Within PBEsol on rescaled r2SCAN geometries, cleavage through a sheet of interstitial H in the (111) plane of Ir in Fm-3m (5.21 H per nm² or 1 per 3 primitive cells of the plane, neutral cell, cut between atomic planes 2.22 Å apart) is found to have an E$_{seg}$ per H atom (bulk → relaxed cleavage surface, negative values weaken cohesion) of -1.43 eV and a change in relaxed work of separation ΔW$_{sep}$/W$_{sep}$,0 relative to the pure crystal of -22.5 %.